{"formula": "BN in the cubic F-43m structure with 6.25% of the B atoms replaced by Si (5.3×10²¹ cm⁻³)", "case": "periodic charge-neutral doping, pristine r2SCAN lattice constants, SOC not included", "xc": "DFT-r2SCAN", "remark": "the same calculation in HSE06 missed its lab check", "m*_opt (undoped host, rigid bands, same electron concentration) [mₑ]": 0.481, "unscreened ħω_p (undoped host, rigid bands, same electron concentration) [eV]": 3.90}
{"formula": "a 2-atom Ti cluster on monolayer WS2", "case": "lowest form found, unreacted with the surface", "xc": "rev-vdW-DF2", "remark": "the same calculation in r2SCAN+rVV10 missed its lab check; the intact adatom is only metastable; rests on an intact structure that is metastable against reacting with the surface", "island binding energy per atom with respect to well-separated adatoms (> 0 if bound) [eV]": 0.76, "E_detach (one atom to an isolated adatom) [eV]": 1.53}
{"formula": "Si(100)(2×1) with 0.5 ML OH and 0.5 ML H paired on each dimer, with OH confined to one side of the row", "case": "Cl atom (bonded to Sn; Cl-Sn 2.34 Å) of intact adsorbed SnCl4, surface coverage 0.85 nm⁻²", "xc": "r2SCAN ΔSCF on r2SCAN+rVV10 geometries", "remark": "not checked against measurements; the surface is metastable, as it has a lower form; at best metastable, as a reacted form is lower", "initial-state contribution to the Cl 2p3/2 core-level shift relative to Cl bonded to Sn in gas-phase SnCl4 [eV]": -1.49}
{"formula": "Si–N bond scission by aqueous HF/HCl in the SiN_x model cluster Si(NH2)2(OH)-NH2", "case": "1 M pre-complexed etchant, +3 explicit H2O, associative route", "xc": "ωB97M-V/SMD//B3LYP-D4", "remark": "this method missed its lab check; ωB97M-V's Si-N barriers are far below those from measured etch rates", "Δ‡G at 25 °C (greatest increase from the reactants or any preceding local minimum) [kJ mol⁻¹]": 36.2, "log10(k_Eyring/s⁻¹) per bond at 25 °C with 1 mol/L pre-associated etchant": 6.4}
{"formula": "monoclinic HfO2 (-111) surface after fluorination (18.3 × 10¹⁴ F atoms/cm²)", "case": "F atom (in F3S, which has no bond to the surface; bonded to S; one of 3 alike) of reacted SF4 (split into F3S (with no bond to the surface) and F (on Hf)), surface coverage 0.76 nm⁻²", "xc": "r2SCAN+rVV10", "remark": "the surface is metastable, as it has a lower form; other products may be lower", "fluorine–sulfur bond length [angstrom]": 1.53, "perpendicular height above the outermost heavy atom of the adsorbate-free substrate [angstrom]": 1.9}
{"formula": "Al7BN8", "sg": "Cm, #8", "case": "interstitial ruthenium (Ru_i), alloy with ordered site occupancies", "xc": "DFT-r2SCAN", "net atomic charge of Ru from Bader analysis, defect charge state +4 [e]": 1.18, "net atomic charge of Ru from Bader analysis, defect charge state +3 [e]": 0.83, "net atomic charge of Ru from Bader analysis, defect charge state +2 [e]": 0.49, "net atomic charge of Ru from Bader analysis, defect charge state 0 [e]": -0.20, "net atomic charge of Ru from Bader analysis, defect charge state -1 [e]": -0.53, "net atomic charge of Ru from Bader analysis, defect charge state -2 [e]": -0.96}
{"formula": "fluorosilicate glass (SiOF) with 7% F (modelled as Si36F8O68)", "case": "reaction Si-O + HBr → Si-Br + H-O of one molecule with one Si-O bond, at one 1.59 Å bond picked as typical, with the attacked Si bonded to 1 F and 3 O, and the leaving O to 2 Si at an angle of 153° to the bond", "xc": "r2SCAN+rVV10", "remark": "barely checked against measurements; the glass is a bond-switching model; probably about 0.2 eV too low, to judge by coupled cluster on molecules; the attacked bond doesn't fully break", "transition state energy ETS (referenced to the free gas and pristine glass) [eV]": 1.67, "activation barrier ΔE‡ referenced to the molecule's most stable precursor state at the bond [eV]": 1.91}
{"formula": "Ir(111)-(2×2) with 0.25 ML of O in fcc sites", "case": "Cl atom (bonded to Ge; 4.0 Å above the adsorbate-free surface's top heavy atom) of intact adsorbed GeCl4, surface coverage 0.98 nm⁻²", "xc": "PBEsol ΔSCF on r2SCAN+rVV10 geometries", "remark": "its lab check passed, but had no case like this; at best metastable, as a reacted form is lower", "EB(Cl 2p3/2) (EF = 0, calibrated to one experimental line) [eV]": 198.06}